crystal  space group  theory  result
CsH$_2$F  No. 59  r2SCAN+rVV10  hole density of states mass 8.1 m_e; effective density of valence states at 300 K 5.7e+20 per cm³; distance to the next valence band 0.00 eV
GeVSe$_3$  No. 2  r2SCAN+rVV10  hole density of states mass 11 m_e; effective density of valence states at 300 K 9e+20 per cm³; distance to the next valence band of its spin 0.01 eV
TbPSe$_4$  No. 2  r2SCAN+rVV10  hole density of states mass 3.3 m_e; effective density of valence states at 300 K 1.5e+20 per cm³; distance to the next valence band 0.08 eV
BaGe2Br6  C2/m  r2SCAN+rVV10  hole density of states mass 4.3 m_e; effective density of valence states at 300 K 2.2e+20 per cm³; distance to the next valence band 0.03 eV
sodium hexachloroniobate (NaNbCl$_6$)  No. 14  r2SCAN+rVV10  hole density of states mass 4.5 m_e; effective density of valence states at 300 K 2.4e+20 per cm³; distance to the next valence band 0.00 eV
GeSi$_2$As$_3$  No. 12  r2SCAN+rVV10  hole density of states mass 2.0 m_e; effective density of valence states at 300 K 7.2e+19 per cm³; distance to the next valence band 0.38 eV
FeSb$_2$Se$_4$  No. 12  r2SCAN+rVV10  hole density of states mass 3.9 m_e; effective density of valence states at 300 K 1.9e+20 per cm³; distance to the next valence band of its spin 0.19 eV
PdBrCl$_3$  No. 1  r2SCAN+rVV10  hole density of states mass 6.2 m_e; effective density of valence states at 300 K 3.9e+20 per cm³; distance to the next valence band 0.26 eV
C$_6$H$_{12}$MnN$_8$O$_2$  No. 15  r2SCAN+rVV10  hole density of states mass 7.6 m_e; effective density of valence states at 300 K 5.3e+20 per cm³; distance to the next valence band of its spin 0.10 eV
GaGeI  No. 63  r2SCAN+rVV10  hole density of states mass 0.48 m_e; effective density of valence states at 300 K 8.3e+18 per cm³; distance to the next valence band 1.27 eV
ZrGeF6  P2/c  r2SCAN+rVV10  hole density of states mass 2.8 m_e; effective density of valence states at 300 K 1.2e+20 per cm³; distance to the next valence band 0.27 eV
NaSeBr$_4$  No. 2  r2SCAN+rVV10  hole density of states mass 1.9 m_e; effective density of valence states at 300 K 6.3e+19 per cm³; distance to the next valence band of its spin 0.82 eV
UTeBr  No. 59  r2SCAN+rVV10  hole density of states mass 8.3 m_e; effective density of valence states at 300 K 6e+20 per cm³; distance to the next valence band of its spin 0.00 eV
PdS2  C2/m  r2SCAN+rVV10  hole density of states mass 1.7 m_e; effective density of valence states at 300 K 5.3e+19 per cm³; distance to the next valence band 0.54 eV
LiSbO$_2$  No. 14  r2SCAN+rVV10  hole density of states mass 9.6 m_e; effective density of valence states at 300 K 7.5e+20 per cm³; distance to the next valence band 0.00 eV
TbBr$_2$Cl  No. 12  r2SCAN+rVV10  hole density of states mass 2.5 m_e; effective density of valence states at 300 K 9.8e+19 per cm³; distance to the next valence band 0.15 eV